## CaPt₂AlSi (#129)
PET-MAD-S 1.6 (machine-learned potential) results
remark: without LO-TO splitting
highest zone-center phonon frequency: 346 cm-1

## TiTaCu5Pt (Pmm2)
EAM (force field) results
remark: without LO-TO splitting
highest zone-center phonon frequency: 285 cm-1

## Zr₄TiS₅ (#12)
SevenNet-0 (machine-learned potential) results
remark: without LO-TO splitting
highest zone-center phonon frequency: 343 cm-1

## C₈H₁₈N₂Te₄ (#12)
CHGNet 0.3.0+D3(BJ) (machine-learned potential) results
remark: doubtful: it relaxed to a cell whose proportions differ from the given one's by over 8%; without LO-TO splitting
highest zone-center phonon frequency: 3017 cm-1

## PtAl₄Si (#123)
BEEF-vdW results
remark: without LO-TO splitting
highest zone-center phonon frequency: 339 cm-1

## BeNa₂F₄ (#121)
SevenNet-0 (machine-learned potential) results
remark: without LO-TO splitting
highest zone-center phonon frequency: 776 cm-1

## CoCu (#164)
PET-OMat-S (machine-learned potential) results
remark: without LO-TO splitting
highest zone-center phonon frequency: 263 cm-1

## ZnSiSb₂ (#33)
PET-OMAD-S (machine-learned potential) results
remark: without LO-TO splitting
highest zone-center phonon frequency: 342 cm-1